Calculated properties

| crystal | symmetry | experimental value | method | E_f [eV/atom] |
|---|---|---|---|---|
| UPSe | P4/nmm | - | PBE | -0.99 |
| BeIF | P21/c | - | HSE06+D3 | -1.94 |
| BeCr2S4 (beryllium chromium sulfide) | Pnma, orthorhombic | - | r2SCAN | -1.09 |
| Mg2NiFeO4 | Imma | - | r2SCAN+U | -2.18 |
| HfGeSe | P4/nmm, tetragonal | - | r2SCAN | -1.04 |
| Ni3VS4 (nickel vanadium sulfide) | C2/m, monoclinic | - | r2SCAN | -0.67 |
| Nb5Pd2B12 | Immm | - | r2SCAN | -0.60 |
| NiV2O6 (nickel vanadium oxide) | P2_1/c, monoclinic | - | r2SCAN | -2.21 |
| CsFeZnAs2 | Pmma | - | r2SCAN | -0.42 |
| Ta2Co | I4/mcm | - | PBE | -0.26 |
| Ti5CuP3 (titanium copper phosphide) | Amm2, orthorhombic | - | r2SCAN | -1.06 |
| FeAlP2O8 | C2, monoclinic | - | r2SCAN | -2.47 |
| Li11Bi2I5 (lithium bismuth iodide) | R3m, rhombohedral | - | r2SCAN+rVV10 | -1.00 |
| MoOCl | P2_1/m, monoclinic | - | r2SCAN+rVV10 | -1.47 |
| TlOBr | P4/nmm, tetragonal | - | r2SCAN+rVV10 | -0.56 |
| Sr2FeMoO6 | I4/m | - | PBE | -2.29 |
| Mo4NiP (molybdenum nickel phosphide) | P4/mcc, tetragonal | - | r2SCAN | -0.18 |
| ZnMnCr4S8 (zinc manganese chromium sulfide) | F-43m, cubic | - | r2SCAN | -1.09 |
| CsTlBr3 | Fm-3m | - | r2SCAN | -1.30 |
| Ho2O3 | C2/m | Ho2O3 (C-type, Ia-3): formation enthalpy = -1880.7 kJ/mol (298 K) | HSE06 | -3.70 |
| LaAuO2 (lanthanum gold oxide) | R-3m, rhombohedral | - | r2SCAN | -2.37 |
| RbBiO2 (rubidium bismuth oxide) | C2/c, monoclinic | - | r2SCAN+U | -1.54 |
| cinnabar HgTe | P3121 | HgTe (F-43m): formation enthalpy = -7.6 kcal/mol (298 K) | PBE | -0.12 |
| K2CuMnBr6 | P4/mbm | - | r2SCAN+U+rVV10 | -1.28 |